Computed values

When RbAuICl in R3m is calculated with GGA-PBEsol, the formation energy is -0.96 eV atom⁻¹.
We ran r2SCAN-L on Pt2Ta in I4/mmm, No. 139 and found that its formation energy is -0.73 eV atom⁻¹.
We ran HSE on Al5NPAs3 in Cm, No. 8 and found that its formation energy is -0.66 eV atom⁻¹.
We ran MACE-MPA-0 (machine-learned potential) on Al5NP3As in R3m and found that its formation energy is -0.58 eV atom⁻¹.
When Sn3C in Imm2, No. 44 is calculated with DFT-LDA (remark: doubtful: it includes the strain energy of another functional's geometry), the formation energy is 0.54 eV atom⁻¹.
We ran r2SCAN-L on infinite-layer CuSrO2 and found that its formation energy is -1.90 eV atom⁻¹.
When MgAl2SnO6 in R3 is calculated with MACE-MPA-0 (machine-learned potential), the formation energy is -2.66 eV atom⁻¹.
When SnIrHf in F-43m, No. 216 is calculated with GGA-PBEsol, the formation energy is -0.72 eV atom⁻¹.
When Ga3N2P in I-4m2, No. 119 is calculated with vdW-DF-cx, the formation energy is -0.37 eV atom⁻¹.
When ZnEuSi in P6_3/mmc, No. 194 is calculated with r²SCAN, the formation energy is -0.60 eV atom⁻¹.
We ran DFT-LDA on ZnIrMo in P4mm, No. 99 and found that its formation energy is -0.23 eV atom⁻¹.
When CdHg5Se2Te4 in C2 is calculated with r2SCAN+D3(BJ)-ATM, the formation energy is -0.26 eV atom⁻¹.
When Ti3ZrC2S2 in P3m1, No. 156 is calculated with SevenNet-0 (machine-learned potential), the formation energy is -1.30 eV atom⁻¹.
We ran HSE on Tl2CuAgS4 in I-42m, No. 121 and found that its formation energy is -0.26 eV atom⁻¹.
When Ru2LaSi2N in I4/mmm, No. 139 is calculated with GGA-PBEsol, the formation energy is -0.95 eV atom⁻¹.
When Mo6GeSi2 in P-62m, No. 189 is calculated with TM, the formation energy is -0.25 eV atom⁻¹.
When HfMgAsP in P2/m, No. 10 is calculated with optB88-vdW (remark: doubtful: it includes the strain energy of another functional's geometry), the formation energy is -0.89 eV atom⁻¹.
When GaCuC4P2N2 in Cmm2, No. 35 is calculated with GAM (remark: doubtful: it includes the strain energy of another functional's geometry), the formation energy is 0.67 eV atom⁻¹.
We ran TPSS on Hf2GeN4 in P-3m1, No. 164 and found that its formation energy is -0.75 eV atom⁻¹.
When AlIn4P4As in Imm2, No. 44 is calculated with GGA-PBEsol, the formation energy is -0.26 eV atom⁻¹.
When GaAgZr in Amm2, No. 38 is calculated with GGA-PBEsol, the formation energy is -0.39 eV atom⁻¹.
When Zn3HfAl2 in P4/mmm, No. 123 is calculated with PET-MAD-S 1.6 (machine-learned potential), the formation energy is -0.09 eV atom⁻¹.
When Ti2Si3C5 in P3m1, No. 156 is calculated with DFT-LDA (remark: doubtful: it includes the strain energy of another functional's geometry), the formation energy is -0.14 eV atom⁻¹.
When KSr2SbO in P4/mmm is calculated with MACE-MPA-0 (machine-learned potential), the formation energy is -1.55 eV atom⁻¹.